| Formula | Symmetry | Method | Result |
|---|---|---|---|
| AuBaSF | #67 | r²SCAN | hole mass (along b) 0.28 m_e; hole mass (along a) 0.31 m_e |
| C18H20N2S2 | P-1 | r²SCAN+rVV10 | hole mass (at 30° from the normal to the bc plane) 1.7 m_e; hole mass (at 24° from b) 2.5 m_e; hole mass (at 11° from [1−11]) 5.5 m_e |
| calcium lead indium oxide CaPbIn2O6 | #146 | r²SCAN | hole mass (in the ab plane) 6.8 m_e; hole mass (along c) 9.0 m_e |
| rubidium thallium vanadium oxide Rb3TlV2O8 | #164 | r²SCAN | hole mass (in the ab plane) 3.7 m_e; hole mass (along c) 4.0 m_e |